{"compound": "reaction Ru(C6H6)* + O* → Ru(cyclo[CCHCHCHCHCH])* + OH* on Ru(10-15)", "method": "harmonic transition-state theory on r2SCAN+rVV10//rev-vdW-DF2", "remark": "the same calculation in rev-vdW-DF2 missed its lab check on barriers", "log10 of the forward rate constant in s⁻¹ (200 °C, per site at unit coverages)": -5.5, "log10 of the forward rate constant in s⁻¹ (300 °C, per site at unit coverages)": -2.3, "log10 of the forward rate constant in s⁻¹ (400 °C, per site at unit coverages)": 0.0, "log10 of the backward rate constant in s⁻¹ (300 °C, per site at unit coverages)": 0.2}
{"compound": "the reaction cyclo[C(C)CCHCHCHCH]* → CCHCHCHCHCC* on Mo(110)", "method": "harmonic transition-state theory on optB88-vdW//rev-vdW-DF2", "remark": "the same calculation in rev-vdW-DF2 missed its lab check on barriers", "log10 of the forward rate constant in s⁻¹ (200 °C)": 3.3, "log10 of the forward rate constant in s⁻¹ (300 °C)": 5.1, "log10 of the forward rate constant in s⁻¹ (400 °C)": 6.3, "log10 of the backward rate constant in s⁻¹ (300 °C)": -1.5}